compound  symmetry  system  method  theoretical band gap [eV]  observed
MnPdSeS3  Cm  +1.6% uniaxial deformation along [010], cell otherwise fixed  HSE  0.00  -
Li5CuO2Te  P4/mmm  -  HSE  2.21  -
Al2Te3 (aluminium telluride)  I41md  -  r²SCAN  2.09  Al2Te3 (phase not stated): band gap 2.5 eV
HfSn2PtS8  P2/m  -  M08-SO  3.74  -
TaTiCo3Al3  Pmm2  -  r²SCAN  0.00  -
Sc4O  Cmce  +3.6% shear strain between [001] and [010]  optPBE-vdW  0.00  -
Y2Ir6Al3B  P-6m2  -  HSE  0.00  -
C6HCl2N3O6  C2  under 1.5 GPa pressure  rVV10  2.36  -
KPbTa2O6  Fm-3m  -  HSE  0.00  -
stannite-type copper zinc silicon sulfide  -  -  HSE  2.56  Cu2ZnSiS4 (α): band gap 3.0 eV (approximate value)
ordered InBr1.5I1.5  P-6  under 3 GPa pressure  PBEsol+D3(BJ)  1.09  -
Sr6As3P  Cm  -  r²SCAN  0.87  -
Pb3SrTa2Se9  P-3m1  -  evGW@r2SCAN  0.82  -
InSb (indium(III) antimonide)  Cmcm  ε_biax = -1% in the (100) plane  GGA-PBEsol  0.00  unstrained InSb (sphalerite, F-43m): band gap 0.18 eV (at Γ)
FeCo2Ir2ZnGa2  P4mm  -  HISS  0.00  -
Mn3NP  Cmcm  magnetic moments reversed on every other (100) plane  HSE12  0.00  -
C16H6Cl2N4  P21/c  under 6 GPa pressure  MS-PBEl  1.30  -
Sb2PTe3  Cm  uniaxial strain ε = +0.5% along [001]  HSE06+D3(BJ)  0.00  -
ordered In0.4Ga0.6P  Imm2  ε_biax = +0.8% in the (100) plane  DD-RSH-CAM  1.79  In0.4Ga0.6P (alloy, F-43m): optical gap 1.85 eV (continuous film 3-3.5 nm thick on GaP(111), ion-implanted and annealed, light absorption edge extrapolation)
CoPd5  Cmmm  -  LAK  0.00  -
CoPt3Ni4  Imm2  ε_biax = -1% in the (100) plane  HISS  0.00  -
TlNbF8  Amm2  with the lattice vectors of ScNbF8  GGA-PBEsol  2.33  -
AsIn2AlO6  R3  -  r²SCAN  2.49  -
Ti3V3Ir2  R32  -  LDA  0.00  -